Q: What does r2SCAN meta-GGA give for intermetallic Ni8CuAu in C2/m, No. 12?
A: The DOS near EF (about ±0.4 eV) is 1.096 states/eV per atom, the degree of spin polarisation around EF is -71.96 %, the Hill shear modulus is 80.67 GPa, the E_VRH is 213.2 GPa, the maximum spin magnetic moment on a single atom is 0.801 Bohr magnetons and the mixing energy relative to Ni4Cu and Ni4Au in the Immm structure is 0.940 meV atom⁻¹.

Task: estimate the GGA-PBEsol result for a sheet of W2Se3Te.
Answer: DOS near EF (about ±0.4 eV) 0.226 states/eV per atom

Task: estimate the r2SCAN meta-GGA result for Fe6Ga4Si5Ge3 in Amm2, No. 38.
Answer: DOS near EF (about ±0.4 eV) 0.347 states/eV per atom and mixing energy relative to Fe3Ga2Si4 and Fe3Ga2Ge4 in the Cmcm structure 26.83 meV atom⁻¹

Q: What does r2SCAN+SOC give for neutral interstitial C (C_{i}) in Zr8CO3 in C2/m, No. 12 (supercell of 36 atoms)?
A: The DOS near EF (about ±0.4 eV) is 0.480 states/eV per atom.

Task: estimate the r2SCAN+SOC result for a Si dopant on an Al site (SiAl) (site 2 of 5) in intermetallic La2AuAl7 in P4mm, No. 99 (1 out of 28).
Answer: DOS near EF (about ±0.4 eV) 0.383 states/eV per atom

Task: estimate the GGA-PBEsol result for an Au dopant on a Co site (AuCo) (site 2 of 3) in intermetallic CoFe in P-3m1, No. 164 (1 out of 18).
Answer: DOS near EF (about ±0.4 eV) 0.808 states/eV per atom, degree of spin polarisation around EF -50.90 %, total magnetic moment per cell 76.91 Bohr magnetons and maximum spin magnetic moment on a single atom 2.743 Bohr magnetons

Task: estimate the GGA-PBEsol result for a Pb dopant on an In site (PbIn) (site 1 of 5) in intermetallic Cu11In9 in P2/m, No. 10 (1 out of 18).
Answer: DOS near EF (about ±0.4 eV) 0.255 states/eV per atom

Q: What does WC give for La2Nb2O5S2 in I4/mmm, No. 139?
A: The DOS near EF (about ±0.4 eV) is 0.358 states/eV per atom.

Task: estimate the GGA-PBEsol result for a Pd dopant on a Ru site (PdRu) (next to 1 Ag, 7 Al, 2 Co and 4 Ru) in intermetallic Ru3CoAgAl5 in Cm, No. 8 (1 out of 9).
Answer: DOS near EF (about ±0.4 eV) 0.554 states/eV per atom, degree of spin polarisation around EF -27.81 %, total magnetic moment per cell 6.427 Bohr magnetons and maximum spin magnetic moment on a single atom 1.723 Bohr magnetons

Task: estimate the TM result for Ge substituting for Sb in Nb2CSb in R-3m (1 in 13).
Answer: DOS near EF (about ±0.4 eV) 0.655 states/eV per atom

Q: What does HSE06 hybrid DFT give for Sr2RhPt3Si4 in P-4m2?
A: The DOS near EF (about ±0.4 eV) is 0.364 states/eV per atom.

Q: What does DFT-LDA give for intermetallic Nb2Ru4LiIn in P4/mmm, No. 123?
A: The DOS near EF (about ±0.4 eV) is 0.785 states/eV per atom.

Task: estimate the r2SCAN meta-GGA result for a vanadium dopant on a Ta site (site 1 of 4) in intermetallic Ta15W in Pm-3m, No. 221 (1 out of 30).
Answer: DOS near EF (about ±0.4 eV) 1.222 states/eV per atom

Q: What does r2SCAN+rVV10 give for Sc2VIr5B2 (scandium vanadium iridium boride) in P4/mbm, No. 127?
A: The DOS near EF (about ±0.4 eV) is 0.339 states/eV per atom, the degree of spin polarisation around EF is 50.18 % and the maximum spin magnetic moment on a single atom is 1.164 Bohr magnetons.

Q: What does GGA-PBEsol give for intermetallic MgAg2Sn in P4/mmm, No. 123?
A: The DOS near EF (about ±0.4 eV) is 0.294 states/eV per atom.

Task: estimate the r2SCAN+D3(BJ)-ATM result for intermetallic BaPt4In6 in I-42m, No. 121.
Answer: DOS near EF (about ±0.4 eV) 0.336 states/eV per atom

Task: estimate the HSE06 hybrid DFT result for In10Sn4Bi in I4/m.
Answer: DOS near EF (about ±0.4 eV) 0.369 states/eV per atom

Task: estimate the r2SCAN meta-GGA result for Sn2SiGe5C2 in Cm, No. 8.
Answer: DOS near EF (about ±0.4 eV) 0.123 states/eV per atom and mixing energy relative to SnSi3C and SnGe3C in the Cm structure 17.98 meV atom⁻¹

Task: estimate the AM05 result for the neutral As vacancy (VAs) (4-fold site) in Sr2Pd4PAs3 in P-4m2, No. 115 (supercell of 40 atoms).
Answer: DOS near EF (about ±0.4 eV) 0.525 states/eV per atom

Task: estimate the HSEsol result for Mo2RhCo5 in Amm2 (remark: doubtful: the average over energy may be far from the value at the Fermi level itself, and can even change the other way).
Answer: DOS near EF (about ±0.4 eV) 0.538 states/eV per atom and degree of spin polarisation around EF 8.25 %

Task: estimate the rev-vdW-DF2 result for Al substituting for Pb (site 2 of 2) in Pb3Sn2HgSe6 in P-1 (1 in 9).
Answer: DOS near EF (about ±0.4 eV) 0.172 states/eV per atom

Task: estimate the TM result for Pt substituting for Ru in MgSc3Ru2 in P4/mmm (1 in 8).
Answer: DOS near EF (about ±0.4 eV) 0.529 states/eV per atom

Task: estimate the optB88-vdW result for intermetallic MgAu6In in P-6m2, No. 187 (remark: doubtful).
Answer: DOS near EF (about ±0.4 eV) 0.342 states/eV per atom

Task: estimate the HSE06 hybrid DFT result for a neutral Zr-on-Pt antisite (next to 4 Pt, 7 Zn and 1 Zr) in ZrPt6Zn5 in C2/m (36-atom cell).
Answer: DOS near EF (about ±0.4 eV) 0.241 states/eV per atom

Task: estimate the GGA-PBEsol result for Ca6GaAu7 in P1 (middle pair).
Answer: DOS near EF (about ±0.4 eV) 0.479 states/eV per atom

Q: What does HSE06 hybrid DFT give for a Mn dopant on a Fe site (MnFe) (next to 3 Co, 7 Fe and 4 Ga) in intermetallic Fe4CoGa2 in R-3m, No. 166 (1 out of 16)?
A: The DOS near EF (about ±0.4 eV) is 0.306 states/eV per atom, the degree of spin polarisation around EF is -34.56 %, the total magnetic moment per cell is 52.35 Bohr magnetons and the maximum spin magnetic moment on a single atom is 3.846 Bohr magnetons.

Task: estimate the HISS result for a neutral C interstitial (C_{i}) in intermetallic Au2Cu2Sn3Bi in P3m1, No. 156 (supercell of 32 atoms).
Answer: DOS near EF (about ±0.4 eV) 0.321 states/eV per atom

Task: estimate the r2SCAN meta-GGA result for a neutral Al-on-Ge antisite in Y3CuAl3Ge2 in P31m (27-atom cell).
Answer: DOS near EF (about ±0.4 eV) 0.393 states/eV per atom

Q: What does optB88-vdW give for a Li dopant on a Nb site (LiNb) (site 1 of 2) in NbSe2 (niobium selenide) in P6_3/mmc, No. 194 (1 out of 12)?
A: The DOS near EF (about ±0.4 eV) is 0.628 states/eV per atom.

Q: What does mBEEF give for an In dopant on an Al site (InAl) in intermetallic MoCo3Al2 in P4/mmm, No. 123 (doped with 12.5% indium)?
A: The DOS near EF (about ±0.4 eV) is 0.542 states/eV per atom.

Task: estimate the mBEEF result for O substituting for N (next to 3 Mo and 3 Ru) in Mo2CrRuN4 in P-3m1 (1 in 16).
Answer: DOS near EF (about ±0.4 eV) 0.551 states/eV per atom, degree of spin polarisation around EF -15.26 %, total magnetic moment per cell 10.32 Bohr magnetons and maximum spin magnetic moment on a single atom 2.586 Bohr magnetons

Task: estimate the r2SCAN meta-GGA result for a neutral Ir vacancy in IrIn5 in I4/mcm (24-atom cell).
Answer: DOS near EF (about ±0.4 eV) 0.364 states/eV per atom